Calculated properties

AgZnGa (space group I4mm) | HSE06 | calculated band gap 0.00 eV
TaGa2Al, (100)-oriented slab, ~11 Å slab cut parallel to {110} of the tetragonal parent structure, with In occupying the outermost Al sites | HSE06 | calculated band gap 0.00 eV
rhombohedral BaRhCu2 (space group R-3m) | HSE06 | calculated band gap 0.00 eV
tetragonal IrCo2Ni2Al5 (space group P4mm), (110) surface, film thickness 6.1 Å | HSE06 | calculated band gap 0.00 eV
tetragonal SnGe3 (space group I-42d), (110) surface, slab thickness 6.3 Å, H-passivated | HSE06 | calculated band gap 1.68 eV
tetragonal Sc3Au2Cu (space group P4/mmm), (101) surface, film thickness 6.3 Å | PBEsol | calculated band gap 0.00 eV
hexagonal Hf4C2AsSe (space group P-6m2), (11-20) surface, film thickness 6.8 Å | HSE06 | calculated band gap 0.00 eV
tetragonal NbVFe2 (space group P4/mmm), (110) surface, film thickness 5.9 Å | r2SCAN (remark: doubtful) | calculated band gap 0.00 eV